Crystal & Case & Theory & Remark & Result \\
\hline
Ni at the Mo(110)/α-quartz SiO$_{2}$(0001) coincidence interface with O-terminated SiO$_{2}$ & one solute atom per 1.19 nm², matched at 17:6 surface cells, rotated by 4.7°, SiO2 strained by -0.9% and -4.3% & DFT (PBEsol) & not checked against measurements; an idealized interface, with no sites tried inside the SiO2; the partner has distorted & solute binding energy at the most stable site relative to a substitutional site in bulk Mo, negative if bound -1.46 eV \\
W at the Σ3 (111)[1-10] symmetric tilt grain boundary in bcc Mo & one solute atom per 0.69 nm² & DFT (PBEsol) & the same calculation in r2SCAN missed its lab check & solute binding energy at the most stable site relative to a substitutional site in bulk Mo, negative if bound 0.00 eV \\
ruthenium at the coincidence-lattice interface of molybdenum (110) with the aluminum-terminated (0001) face of α-phase Al$_{2}$O$_{3}$ & one solute atom per 0.77 nm², matched at 11:4 surface cells, rotated by 7.1°, Al2O3 strained by 2.4% and -3.9% & r2SCAN meta-GGA & not checked against measurements; an idealized interface, with no sites tried inside the Al2O3; the cell's two interfaces act on each other across the thin layer & solute binding energy at the most stable site relative to a substitutional site in bulk Mo, negative if bound -0.86 eV \\
Ta at the Mo(110)/β-Si$_{3}$N$_{4}$(0001) coincidence interface & substituting on the most compressed Mo site, one solute atom per 1.05 nm², matched at 15:2 surface cells, rotated by 19.5°, Si3N4 strained by 3.6% and 1.5% & r2SCAN meta-GGA & not checked against measurements; an idealized interface, with no sites tried inside the Si3N4 & energy change on moving the solute from a substitutional site in bulk Mo to the segregation site -0.42 eV \\
P at the coincidence interface of Mo(110) with Ti-terminated TiN(111) & one solute atom per 0.98 nm², matched at 14:13 surface cells, rotated by 0.8°, TiN strained by 0.2% and -2.7% & DFT (PBEsol) & not checked against measurements; an idealized interface, with no sites tried inside the TiN & solute binding energy at the most stable site relative to a substitutional site in bulk Mo, negative if bound -0.78 eV \\
Ta at the coincidence interface of Mo(110) with Si-terminated 3C-SiC(111) & substituting on the most compressed Mo site, one solute atom per 0.84 nm², matched at 6:5 surface cells, rotated by 19.5°, SiC strained by 2.3% and 0.2% & r2SCAN meta-GGA & not checked against measurements; an idealized interface, with no sites tried inside the SiC & energy change on moving the solute from a substitutional site in bulk Mo to the segregation site 0.18 eV \\
Nb segregant at the Ta-terminated Mo(110)/WC-type TaN(0001) coincidence interface & one solute atom per 1.05 nm², matched at 15:14 surface cells, rotated by 0.4°, TaN strained by 1.4% and -0.7% & r2SCAN meta-GGA & not checked against measurements; an idealized interface, with no sites tried inside the TaN & solute binding energy at the most stable site relative to a substitutional site in bulk Mo, negative if bound 0.04 eV \\
Ta at the Mo(110)/N-terminated wurtzite AlN(000$\bar{1}$) coincidence interface & one solute atom per 0.84 nm², matched at 6:5 surface cells, rotated by 19.5°, AlN strained by 1.4% and -0.6% & RPBE & not checked against measurements; an idealized interface, with no sites tried inside the AlN & solute binding energy at the most stable site relative to a substitutional site in bulk Mo, negative if bound -0.17 eV \\